According to r²SCAN ΔSCF on r²SCAN+rVV10 geometries, an N atom (in C6H18N3Si; bonded to 2 C and Si) of reacted SiH(NMe2)3 (split into C6H18N3Si (on Ru) and H (on Ru)) on clean Ru(0001) (coverage = 0.99/nm2) (remark: not checked against measurements; other products may be lower; the hole is probably overscreened in this small cell) has a N 1s core-level shift (CLS) referenced to N with 2 C and one Si as bonded neighbors in the free SiH(NMe2)3 molecule, corrected by adding the work function of the adsorbate-free surface of -0.27 eV and a final-state (screening) part of the N 1s shift (relative to N bonded to 2 C and Si in gaseous SiH(NMe2)3, after adding the adsorbate-free surface's work function) of -1.84 eV.

According to HSE06 ΔSCF, an N atom (bonded to 3 Si at 1.72 to 1.80 Å; 3.0 Å from the defect's centre; 4.2 Å into the amorphous Si3N4 from the interface at the Ga face (0001) of GaN) at an N vacancy (charge -1; 5.1 Å into the amorphous Si3N4 from the interface at the Ga face (0001) of GaN) in a stack of Si3N4 on polar-face GaN (remark: atoms' shifts narrowly missed their lab check; one small model of the interface; includes a wider rearrangement of the stack; includes this model's interface dipole) has a N 1s XPS peak shift towards higher binding energy from the mean peak position inside defect-free GaN of -0.93 eV.

At the PBEsol ΔSCF on r²SCAN+rVV10 geometries level, an N atom (in C4H12HfN2; bonded to 2 C and Hf; one of 2 alike) of the adsorbed product of the step O-H* + O-Hf(NMe2)3* → (O)2Hf(NMe2)2* + HNMe2 (earlier: Hf(NMe2)4 binds at O-H and loses NMe2 as HNMe2) on hydroxyl-terminated hexagonal La2O3(0001) with a surface OH density of 10.0 nm⁻² (coverage = 0.83/nm2) (remark: not checked against measurements; one of several forms of this termination; the surface is metastable, as it has a lower form; the product may have lower forms; a little less sure, as it converged slowly) shows a N 1s binding energy shift relative to N bonded to 2 C and one Hf in gas-phase TDMAH of -2.05 eV.

At the r²SCAN ΔSCF on HSE06 geometries level, an N atom (bonded to 2 Si at 1.63 to 1.65 Å with an angle of 127°; 0.0 Å from the defect's centre; 0.3 Å into the amorphous Si3N4 from the interface) at an N dangling bond (backed by two Si) (charge -1; 0.3 Å into the amorphous Si3N4 from the interface) in a stack of Si3N4/Si(001) (remark: atoms' shifts narrowly missed their lab check; one small model of the interface) shows a XPS binding-energy shift of N 1s from the same atom's defect-free value of -2.90 eV.

At the r²SCAN ΔSCF on r²SCAN+rVV10 geometries level, an N atom (bonded to 2 H and C, and to Al of the surface) of intact adsorbed aniline on bare (0001) surface of α-Al2O3 (coverage = 0.73/nm2) (remark: not checked against measurements) shows a shift in nitrogen 1s binding energy from that of nitrogen bonded to 2 H and C in gaseous aniline of 1.70 eV, an initial-state part of the N 1s shift (relative to N bonded to 2 H and C in gaseous aniline) of 2.57 eV and a final-state (screening) part of the N 1s shift (relative to N bonded to 2 H and C in gaseous aniline) of -0.87 eV.

At the r²SCAN ΔSCF level, a phosphorus dopant on a nitrogen site adjacent to a vacancy on the nitrogen sublattice in α-gallium(III) nitride (charge -1, atom: N with 4 Ga at 1.89 to 1.99 Å, 3.4 Å from the defect) (remark: such values missed their lab check) shows a N 1s core-level shift (CLS) referenced to the ideal bulk crystal of -0.86 eV, a N 1s BE shift due to initial-state effects, relative to the perfect lattice of -0.72 eV and a final-state relaxation contribution to the N 1s BE shift from the perfect-lattice value of -0.14 eV.

At the PBEsol ΔSCF on r²SCAN+rVV10 geometries level, an N atom (in C6H16HfN2; bonded to 2 C and Hf) of the adsorbed product of the step O-H* + O-Hf(NEtMe)3* → (O)2Hf(NEtMe)2* + HNEtMe (earlier: Hf(NEtMe)4 binds at O-H and loses NEtMe as HNEtMe) on hydroxylated monoclinic HfO2(-111), with 2.3 terminal OH and 2.3 bridging OH per nm² (coverage 0.76 per nm²) (remark: not checked against measurements; the product may have lower forms) shows an E_B(N 1s) − E_B(N 1s of N bonded to 2 C and one Hf in gaseous TEMAH) of -0.16 eV.

According to r²SCAN ΔSCF, Al on Si's site next to interstitial O in beta-Si3N4 [P63/m] (charge -1, atom: N with 1 O at 1.51 Å, 2 Si at 1.74 Å and 1 Al at 1.95 Å, 1.5 Å from the defect) (remark: such values missed their lab check) has a nitrogen 1s core-electron binding energy minus its value at the same site in the defect-free lattice of 1.13 eV, a ΔE_B(N 1s) relative to the perfect-crystal N site average of 1.23 eV, an initial-state contribution to the N 1s core-level shift relative to the same site in the perfect crystal of 1.13 eV and a core-hole screening component of the nitrogen 1s XPS chemical shift vs. the same crystallographic site in the defect-free crystal of 0.00 eV.

According to PBEsol ΔSCF on r²SCAN+rVV10 geometries, an N atom (in H3NSi3; bonded to 3 Si, and to Ir of the surface) of reacted trisilylamine (split into H3NSi3 (on Ir) and 6 × H (on Ir)) on clean Ir(111) (coverage = 0.98/nm2) (remark: not checked against measurements; other products may be lower) has a N 1s binding energy shift relative to N bonded to 3 Si in gas-phase SiH3(NSi2H6), with the work function of the adsorbate-free surface added of -0.68 eV.

According to PBEsol ΔSCF on r²SCAN+rVV10 geometries, an N atom (bonded to 2 C and Si, and to Ru of the surface) of intact adsorbed SiMe3(NMe2) on pristine RuAl (110) facet (coverage = 1.00/nm2) (remark: not checked against measurements) has a N 1s core-level shift vs. N bound to 2 C and Si in gas-phase DMATMS after adding the work function of the adsorbate-free surface of 0.36 eV.

At the r²SCAN ΔSCF on r²SCAN+rVV10 geometries level, an N atom (bonded to 2 C and Zr, and to Ga of the surface) of intact adsorbed Zr(NMe2)4 on bare amorphous InGaZnO4 (coverage 0.86 per nm²) (remark: not checked against measurements; one small patch, and a learned potential made the glass; partly dissociated, with a bond stretched by over 18%) shows a N 1s XPS chemical shift referenced to nitrogen bonded to 2 C and Zr in gaseous tetrakis(dimethylamido)zirconium(IV) of 1.16 eV, a ΔE_B(N 1s), initial-state part (vs. N bound to 2 C and Zr in gas-phase Zr(NMe2)4) of 2.20 eV and a final-state (screening) part of the N 1s shift (relative to N bonded to 2 C and Zr in gaseous Zr(NMe2)4) of -1.04 eV.

According to PBEsol ΔSCF on r²SCAN+rVV10 geometries, an N atom (bonded to H and 2 C) of intact adsorbed imidazole on half-monolayer (2×1) phase of O in triply coordinated sites on Mo(110) (coverage = 0.89/nm2) (remark: not checked against measurements; at best metastable, as a reacted form is lower) has a core-level N 1s binding-energy shift (relative to N bonded to H and 2 C in gaseous imidazole, after adding the adsorbate-free surface's work function) of -0.41 eV.

According to r²SCAN ΔSCF on r²SCAN+rVV10 geometries, an N atom (bonded to 2 C and Hf; one of 2 alike) of intact adsorbed Hf(NEtMe)4 on bare m-ZrO2(-111) surface (coverage = 0.75/nm2) (remark: not checked against measurements) has an E_B(N 1s) − E_B(N 1s of N bonded to 2 C and one Hf in gaseous TEMAH) of -0.68 eV, an initial-state N 1s CLS (ref. N bound to 2 C and Hf in TEMAH gas) of 0.26 eV and a N 1s final-state shift vs. N bonded to 2 C and Hf in TEMAHf vapor of -0.94 eV.

At the HSE06 ΔSCF on r²SCAN+rVV10 geometries level, an N atom (in C2H9N2Si; bonded to 2 H and N; accepting an H bond from O, donating an H bond to O) of the adsorbed product of the step O-SiMe2(NMe2)* + N2H4 → O-SiMe2(NHNH2)* + HNMe2 (earlier: SiMe2(NMe2)2 binds at O-H and loses NMe2 as HNMe2) on OH-terminated α-cristobalite SiO2(101) bearing 4.9 single Si–OH groups per square nanometer (coverage = 0.61/nm2) (remark: not checked against measurements; the product may have lower forms) shows a N 1s binding energy shift relative to N bonded to 2 H and N in gas-phase N2H4 of 0.02 eV.

According to r²SCAN ΔSCF on HSE06 geometries, an N atom (bonded to 4 Ga at 1.94 to 2.05 Å; 2.0 Å from the defect's centre; 1.2 Å into the GaN from the interface at the Ga face (0001) of GaN) at a Ga dangling bond (backed by three N) (charge 0; spin moment 1 μB; 0.6 Å into the GaN from the interface at the Ga face (0001) of GaN) in a stack of SiO2 on polar-face GaN (remark: atoms' shifts narrowly missed their lab check; one small model of the interface; the mean of any spin-split line) has a N 1s XPS peak shift towards higher binding energy from the mean peak position inside defect-free GaN of 0.10 eV.

At the PBEsol ΔSCF on HSE06 geometries level, an N atom (bonded to 3 Si at 1.62 to 1.75 Å; 1.6 Å from the defect's centre; 6.2 Å into the amorphous Si3N4 from the interface) at a Si dangling bond (backed by three N) (charge +1; 6.4 Å into the amorphous Si3N4 from the interface) in a stack of SiO2 on the Si3N4 substrate in model 2 (remark: atoms' shifts narrowly missed their lab check; one small model of the interface) shows a N 1s binding energy shift relative to the average inside the defect-free amorphous Si3N4 of 0.89 eV, an initial-state N 1s CLS vs. the mean line of the defect-free a-Si3N4 interior of 0.76 eV and a screening contribution to the N 1s binding-energy shift with respect to the average inside the a-Si3N4 without the defect of 0.13 eV.